First-principles data

[r2SCAN+rVV10] clean RuAl(110) slab, Co atom (in C10H9Co2O4; bonded to 4 C and Co, and to 2 Al and 2 Ru of the surface) of reacted dicobalt hexacarbonyl tert-butylacetylene (split into C10H9Co2O4 (on Al and Ru), 2 × CO (on Ru) and H (on Ru)), adsorbed at a surface density of 1.00 × 10¹⁴ per cm² (remark: other products may be lower): shortest Co–C bond = 1.75 Å, maximum Co–C bond length = 2.08 Å, Co–Co bond length = 2.60 Å, minimum Co–Al bond distance to the substrate = 2.53 Å, largest Co(adsorbate)–Al(surface) bond distance = 2.58 Å, minimum Co–Ru bond distance to the substrate = 2.59 Å
[r2SCAN+rVV10] bare NiSi(010), in the setting Pnma, whose b is the shortest axis, Co atom (bonded to 3 C and N, and to Si and Ni of the surface) of intact adsorbed Co(CO)3(NO), coverage 0.89 per nm² (remark: the thin slab distorts; the surface is metastable, as it has a lower form; partly dissociated, with a bond stretched by over 18%; a bond of the surface opens): shortest Co–C bond = 1.75 Å, maximum Co–C bond length = 1.83 Å, bond distance R(Co–N) = 2.02 Å, length of the Co-Si bond to the substrate = 2.44 Å, length of the Co-Ni bond to the substrate = 2.63 Å, vertical distance above the highest heavy atom of the adsorbate-free surface = 1.9 Å
[r2SCAN+rVV10] adsorbate-free W (110) facet, Co atom (in C6H5CoO; bonded to 6 C, and to 3 W of the surface) of the adsorbed product of the step CoCp(CO)2 → Co(C5H5)(CO)* + CO*, adsorbed at a surface density of 0.88 × 10¹⁴ per cm² (remark: the product may have lower forms): shortest Co–C bond = 1.92 Å, maximum Co–C bond length = 2.10 Å, minimum Co–W bond distance to the substrate = 2.45 Å, largest Co(adsorbate)–W(surface) bond distance = 3.01 Å, vertical distance above the highest heavy atom of the adsorbate-free surface = 1.9 Å
[r2SCAN+rVV10] bare (100)-oriented silicon surface with asymmetric dimers in a primitive (2×2) pattern, Co atom (bonded to 6 C, and to Si of the surface) of intact adsorbed CoCp(CO)2, adsorbed at a surface density of 0.85 × 10¹⁴ per cm² (remark: partly dissociated, with a bond stretched by over 18%): shortest Co–C bond = 1.75 Å, maximum Co–C bond length = 2.08 Å, length of the Co-Si bond to the substrate = 2.32 Å, vertical distance above the highest heavy atom of the adsorbate-free surface = 2.1 Å